TASK predicts that Pb at the Bi position (site 2 of 3) in AgBi3O4Br2 in Amm2 (substitution level 1/9) has a net spin magnetization integrated over the cell of 0.998 Bohr magnetons and a highest spin magnetic moment among all atomic sites of 0.428 Bohr magnetons. PBEsol predicts that Mn3CoSi in P213 has a K_0 of 254 GPa. r2SCAN gives Hf at the Ca position in CaAg2 in Imma (substitution level 1/8) a DOS within ~0.4 eV of E_F of 0.492 states/eV per atom. PBEsol predicts that Cd at the Ag position (site 6 of 6) in Ag11CuSn3Sb in Pmm2 (substitution level 1/22) has a DOS within ~0.4 eV of E_F of 0.258 states/eV per atom. r2SCAN+rVV10 gives Ca at the Na position in RbNa2AuO2 in Pnnm (substitution level 1/16) a calculated largest energy gap near the Fermi level of 2.417 eV and a calculated energy gap between occupied and unoccupied states of 0.000 eV. r2SCAN gives Mg6SSe5 in C2/m an atomic volume of 19.9 Å³/atom. r2SCAN+SOC predicts that Ga substituting for Au (site 2 of 4) in Au4AgCu2Sn5 in P3m1 (1 in 12) (remark: doubtful: it includes the strain energy of another functional's geometry) has a substitution energy E_sub of 0.51 eV. r2SCAN predicts that the (100) surface of BaBiS2F in P4/nmm (film thickness 6.3 Å) has a VBM depth below vacuum of 4.24 eV. PBEsol gives the neutral F interstitial in ordered Ga0.2Al0.8N in Cm (50-atom host supercell) (remark: doubtful) a net spin magnetization integrated over the cell of 0.205 Bohr magnetons and a highest spin magnetic moment among all atomic sites of 0.021 Bohr magnetons. SCAN0 gives Ba2ZrS2Te2 in I4/mmm a calculated energy gap of 1.47 eV. PET-OMat-S (machine-learned potential) predicts that a neutral La vacancy defect (next to 1 Ir and 2 Pt) in La8RuIrPt2 in P2/m (24-atom cell, μ_i = μ_i(pure element)) has a defect formation enthalpy ΔH_f of 2.13 eV. vdW-DF2 predicts that NbCo6Al5 in Cmmm has a DOS within ~0.4 eV of E_F of 0.521 states/eV per atom, a spin polarization P close to the Fermi level of 31.70 % and a highest spin magnetic moment among all atomic sites of 0.440 Bohr magnetons.